{"formula": "an extra Y atom in hydrogenated amorphous silicon carbonitride (SiCN:H) with 21% H", "case": "mean over cells' lowest sites", "xc": "r²SCAN+rVV10 on r²SCAN geometries", "remark": "not checked against measurements; the glass is a bond-switching model; the guest binds to a flaw of the glass in some cells; charge or spin leaves the guest in some cells", "charge-state transition level (3+/2+) referenced to the VBM [eV]": 0.53, "charge-state transition level (2+/+) referenced to the VBM [eV]": 0.69}
{"formula": "bare Si0.5Ge0.5(100) slab with surface dimers buckled in a p(2 × 2) pattern", "case": "surface Si atom (bonded to Si and 2 Ge, and to Cl of the adsorbate; 0.7 Å below the adsorbate-free surface's top heavy atom) beside intact adsorbed HfCl4, areal coverage of 0.82 per square nanometer", "xc": "PBEsol ΔSCF on r²SCAN+rVV10 geometries", "remark": "its lab check passed, but had no case like this; one random arrangement of the alloy", "binding energy Eb of the silicon 2p3/2 level with respect to the vacuum level of the surface without adsorbates (calibrated to one measured line) [eV]": 104.89, "ΔEB(Si 2p3/2) relative to the substrate line [eV]": 0.60}
{"formula": "diamond cubic Si", "sg": "Fd-3m", "case": "Zn on Si's site next to interstitial Cr, charge -1, spin 5/2, about C3v symmetry, nucleus: Zn with 4 Si at 2.28 to 2.45 Å and 1 Cr at 2.48 Å, part of the defect, 2.48 Å from the atom with the most spin", "xc": "HSE06 hybrid DFT", "remark": "the isotropic part lacks core polarization", "isotropic hyperfine coupling constant of ⁶⁷Zn [MHz]": -2.33, "axial hyperfine parameter b(⁶⁷Zn) (where A∥ = a + 2b) [MHz]": 0.03}
{"formula": "fully H-covered Ge(111) (one terminal H per top Ge)", "case": "Hf atom (in C6H18HfN3; bonded to 3 N, and to Ge of the surface) of the adsorbed product of the step Ge-H* + Hf(NMe2)4 → Ge-Hf(NMe2)3* + HNMe2, areal coverage of 0.80 per square nanometer", "xc": "r²SCAN+rVV10", "remark": "the product may have lower forms", "bond length d(Hf-N) [Å]": 2.01, "Hf–Ge bond length to the surface [Å]": 2.80, "height above the topmost non-hydrogen atom of the adsorbate-free surface [Å]": 3.1}
{"formula": "amorphous Al2O3 surface at a coverage of 7.2 OH per nm²", "case": "F atom (in a molecule with no bond to the surface; bonded to C; one of 8 alike) of intact adsorbed octafluorocyclobutane, areal coverage of 0.90 per square nanometer", "xc": "r²SCAN on r²SCAN+rVV10 geometries", "remark": "one small patch, and a learned potential made the glass; the surface is metastable, as it has a lower form; a bond of the surface opens", "ground-state q_Bader(F) [e]": -0.66, "Bader charge of F with the core hole (hole charge included) [e]": 0.05, "ΔN_Bader of the adsorbate (core-hole state minus ground state, overestimates charge transfer)": 0.05, "spread of initial-state F 1s binding-energy shifts over like sites (maximum minus minimum) [eV]": 0.39}
{"formula": "cubic C", "sg": "Fd-3m, #227", "case": "N_C at the ISF on the (111) plane, q = 0, including its carrier, as in heavily doped material", "xc": "r2SCAN meta-GGA", "net atomic charge of N from Bader analysis, site nearest the fault plane [e]": -1.01, "nearest-neighbour distance of N at the site closest to the fault plane [Å]": 1.475, "Bader charge on N in the bulk-like region far from the fault [e]": -1.01, "shortest interatomic distance to N at a site far from the fault [Å]": 1.471, "relaxation volume at a bulk-like site far from the fault plane [Å³]": 1.6}
{"formula": "bond cleavage in SiCl2SiCl3* to yield SiCl3* and SiCl2* on the Si-terminated HfSi(210) slab (bulk cell with b < c < a)", "xc": "RPBE//rev-vdW-DF2", "remark": "not checked against measurements", "reaction energy with each species adsorbed separately [eV]": -0.47}
{"formula": "reaction MoH2Cp2* → MoH2(cyclo[CCHCHCHCH])(Cp)* + H* on Si-terminated tetragonal MoSi2(112) precovered with 6.1 Cl per nm²", "case": "1.65 nm² of surface per periodic cell", "xc": "r²SCAN+rVV10//rev-vdW-DF2", "remark": "the same calculation in rev-vdW-DF2 missed its lab check on clean surfaces' barriers; the surface itself rearranges; includes a transfer of charge that depends on the cell, and is probably overstated; the layer rearranges into a higher form than its reference, and a lower one may exist; the search may have missed a lower arrangement of the layer; may include a further rebuilding of the surface", "forward activation barrier from the adsorbed reactant [eV]": 1.90}
{"formula": "otherwise clean GaP(110)", "case": "reaction AsHC(CH3)3* → AsH* + H* + CH2C(CH3)2(g) (β-hydride elimination; the group's β H atom goes to a surface P atom that is bonded to its site) at two bonded surface atoms (Ga-AsHC(CH3)3 and P-H), 1.25 nm² cell", "xc": "rev-vdW-DF2//r²SCAN+rVV10", "remark": "not checked against measurements; a lower path may exist", "activation energy barrier (Ea) [eV]": 2.40, "activation energy of the reverse reaction starting from the adsorbed products [eV]": 0.76}
{"formula": "AlN", "case": "pair made of the N vacancy and a Li-on-Al substitution (VN–LiAl), charge +2, spin 1/2, about Cs symmetry, nucleus: N with 3 Al at 1.82 to 1.85 Å and 1 Li at 1.86 Å, 3.31 Å from the atom with the most spin, mean of 2 alike", "xc": "r²SCAN on HSE06 geometries", "remark": "in a test radical the isotropic part was over 25% off the all-electron value", "¹⁴N Fermi contact hyperfine constant [MHz]": 5.64, "nitrogen-14 anisotropic hyperfine parameter (A∥ − a)/2 [MHz]": 3.77}
{"formula": "SiH2CH3 adsorbed on Co/Si-terminated CoSi(100) precovered with 2.6 acac per nm²", "case": "1.56 nm² cell, acac: acetylacetonate", "xc": "rev-vdW-DF2", "remark": "this method missed its lab check on clean surfaces; the clean surface's cell may differ in width", "ΔE_ads relative to the clean surface (positive = weaker adsorption) [eV]": 1.23}
{"formula": "monoclinic HfO2", "sg": "P21/c, #14", "case": "pair made of a Lu-on-Hf substitution and a Lu-on-Hf substitution (LuHf–LuHf), charge -1, spin 1/2, about C1 symmetry, nucleus: O with 2 Hf at 2.00 to 2.09 Å and 1 Lu at 2.16 Å, 2.81 Å from the atom with the most spin", "xc": "r²SCAN on HSE06 geometries", "remark": "this charge is never the stable one; in a test radical the isotropic part was over 25% off the all-electron value", "isotropic ¹⁷O hyperfine constant A_iso [MHz]": -7.90, "anisotropic ¹⁷O hyperfine coupling constant b (A∥ = a + 2b) [MHz]": -6.72}
{"formula": "adsorbate-free rutile-type SnO2(110)", "case": "ordered monolayer of the phosphonic acid C2H7O3P (R-PO(OH)2 → RPO3H* + H*, R = ethyl, H* on a surface anion)", "xc": "optB88-vdW on rev-vdW-DF2 geometries", "remark": "not checked against measurements; sensitive to the slab's thickness; a small difference, which magnifies errors; at one density or more, a proton has passed between the heads, so the equation gives their average form; at one density or more, protons moved, so the layer isn't quite the equation's product", "grafting energy per additional molecule between grafting densities of 2.33 and 3.11 nm⁻² (negative = favourable) [eV]": -2.2}
{"formula": "La-for-Hf substitution at the (010)-plane 180° ferroelectric domain wall in o-phase (Pca2_1) Hf0.5Zr0.5O2", "case": "tetragonal pattern kept, polar layers in register, cations ordered in planes alternating along c, -1% biaxial strain across the polar axis, charge -1, defect at (0, 0, 0) of the non-polar parent cell, one defect per 53 Å² of wall, wall moving with O staying in its cation tetrahedron", "xc": "r²SCAN on r²SCAN+rVV10 geometries", "remark": "not checked against measurements", "barrier to domain-wall motion in the defect-free reference, same wall area [eV]": 0.116}
{"formula": "three-step thermal ALD of W on the W(110) surface with sequential W(C6H6)2, O2 and H2 exposures", "case": "doses: 10 Pa for 2 s then 100 Pa for 10 s then 100 Pa for 10 s, with 5 s purges", "xc": "a mean-field microkinetic model on r²SCAN+rVV10//rev-vdW-DF2 (worse than guessing on published processes)", "remark": "this model missed its lab check; the model has no sink for the precursor's carbon, so any that stays limits growth; saturation is unsure, as dense layers rebuild the surface; self-limited growth, with solid WO2 favoured", "net growth per cycle of tungsten at a deposition temperature of 400 °C [atoms/nm²]": 2.2}
{"formula": "N2H4 adsorbed on Ru(0001) precovered with 1.3 cod per nm²", "case": "1.59 nm² cell, cod: 1,5-cyclooctadiene", "xc": "rev-vdW-DF2", "net atoms-in-molecules (AIM) charge of the adsorbate [e]": 0.12, "ΔΦ_ads [eV]": -0.52, "highest adsorbate normal-mode frequency (harmonic approximation) [cm-1]": 3341}
{"formula": "amorphous In-Ga-Zn-O (In:Ga:Zn = 4:1:1)", "case": "hydroxyl's O at interstitial H (charge +1)", "xc": "LAK with a full core hole on r²SCAN geometries", "remark": "such values missed their lab check; a learned potential made the glass; some sites aren't minima in HSE06; some sites include a lasting rearrangement of the glass", "highest value over 30 sites of the oxygen K-edge X-ray absorption onset shift, referenced to the same atom without the defect [eV]": 2.44, "1σ(ΔE_onset) for O K-edge absorption over 30 sites [eV]": 0.35, "mean O K-edge threshold shift with respect to the defect-free structure at the same site, 4 sites bonded to 2 In [eV]": 2.05, "mean change in the oxygen K-edge X-ray absorption onset energy of the same atom on introducing the defect (4 sites coordinated to 2 In and 1 Ga) [eV]": 2.01, "mean change in the oxygen K-edge X-ray absorption onset energy of the same atom on introducing the defect (6 sites coordinated to 2 In and 1 Zn) [eV]": 1.92, "mean O K-edge threshold shift with respect to the defect-free structure at the same site, 11 sites bonded to 3 In [eV]": 1.97}
{"formula": "H-transfer step from adsorbed CH3CH(CH3)OH to the Pt(111) surface, CH3CH(CH3)OH* → CH3CH(CH3)O* + H*", "xc": "harmonic transition-state theory on RPBE//rev-vdW-DF2", "remark": "the reactant is unbound in this method, so this means little", "log10(k1/s⁻¹), forward step, T = 200 °C": 3.3, "log10(k1/s⁻¹), forward step, T = 300 °C": 4.8, "log10(k1/s⁻¹), forward step, T = 400 °C": 5.9}
{"formula": "a-InGaZnO4 at a low density of 5.53 g/cm³", "case": "Ga atom (bonded to 4 O; 3.66 Å from the defect) (the lower in coupling of 2 such) at an O vacancy with one H 4.3 Å away (charge +1; as H on metal; the missing O was bonded to 3 Ga and 1 Zn; the metals nearest to the vacant site are Ga at 2.1 Å, Zn at 2.2 Å, Ga at 2.4 Å, Ga at 2.5 Å and Ga at 3.1 Å)", "xc": "HSE06 on r²SCAN geometries", "remark": "such values missed their lab check; a learned potential made the glass; the structure isn't a minimum in HSE06", "⁷¹Ga quadrupolar coupling constant C_Q [MHz]": -28.7}
{"formula": "α-cristobalite SiO2(101) surface with 4.9 F atoms per nm²", "case": "N atom (in C9H17N2Zr; bonded to 2 C and Zr; one of 2 alike) of reacted ZrCp(NMe2)3 (split into C9H17FN2Zr (with F from the slab, with no bond to the surface) and C2H6N (on Si)), areal coverage of 0.61 per square nanometer", "xc": "r²SCAN ΔSCF on r²SCAN+rVV10 geometries", "remark": "not checked against measurements; other products may be lower", "N 1s core-level binding-energy shift relative to N bonded to 2 C and Zr in gaseous ZrCp(NMe2)3, averaged over 3 such atoms [eV]": 0.51, "initial-state part of the N 1s shift (relative to N bonded to 2 C and Zr in gaseous ZrCp(NMe2)3, a mean over 3 such atoms) [eV]": 0.93, "final-state (screening) part of the N 1s shift (relative to N bonded to 2 C and Zr in gaseous ZrCp(NMe2)3, a mean over 3 such atoms) [eV]": -0.42}
{"formula": "oxidation of the Si-Si bond in the silicon cluster model SiF3-SiH3 by aqueous H2O2/HF", "case": "+3 explicit H2O, [preassociated etchant] = 1 M, stepwise oxidation", "xc": "ωB97M-V/SMD//B3LYP-D4", "remark": "this method missed its lab check", "gas-phase ΔEel part of the activation Gibbs energy at 25 °C [kJ mol⁻¹]": 26.3, "ΔΔG‡_solv (continuum model, 25 °C) [kJ mol⁻¹]": -11.9, "contribution of the zero-point energy change to the free energy of activation at 25 °C [kJ mol⁻¹]": -1.4, "thermal enthalpy contribution to ΔG‡ at 25 °C [kJ mol⁻¹]": 0.1, "entropic component of the activation free energy (−TΔS, 25 °C) [kJ mol⁻¹]": 52.3}
{"formula": "bare ZrN(100)", "case": "ordered monolayer of the amine C12H27N (R-NH2 → RNH2*, R = dodecyl), 4.77 molecules per nm², 1 per cell", "xc": "rev-vdW-DF2", "remark": "not checked against measurements", "energy of reaction per attached molecule starting from the unfunctionalised substrate and the gas (negative if downhill) [eV]": -1.83, "area-normalised energy of reaction between the uncoated substrate and the vapour (negative when exothermic) [eV/nm²]": -8.7, "surface work function prior to functionalisation [eV]": 2.73}
{"formula": "amorphous In-Zn oxide (In:Zn = 2:1)", "case": "O atom (bonded to 2 In and 2 Zn; 2.68 Å from the defect) at interstitial H (charge +1; as a hydroxyl; nearest metals Zn at 2.4 Å, In at 2.5 Å, In at 2.6 Å, In at 2.7 Å and Zn at 2.8 Å)", "xc": "r2SCAN meta-GGA", "remark": "not checked against measurements; a learned potential made the glass; without the cell's charged background, about 0.2 eV higher per unit of positive charge; with the core hole its sign may differ", "O 1s binding energy shift without final-state effects, relative to the O average in the defect-free film [eV]": -0.48, "initial-state O 1s core-level binding energy shift relative to the same atom in the defect-free structure [eV]": 0.21}
{"formula": "CH3N(CH3)CH2CH2N(CH2)CH2 on the Co/Si-terminated (110) surface of CoSi2", "xc": "rev-vdW-DF2", "smallest bond length between C of the adsorbate and Co of the surface [Å]": 2.04, "smallest bond length between C of the adsorbate and Si of the surface [Å]": 1.96, "smallest bond length between N of the adsorbate and Si of the surface [Å]": 1.92, "smallest bond length between N of the adsorbate and Co of the surface [Å]": 2.30, "largest C-N bond length inside the adsorbate [Å]": 1.53, "d(C–C) in the adsorbate [Å]": 1.51}